First-principles data

With rSCAN, we obtain for CsAgPo in P4/nmm a calculated band gap of 0.72 eV.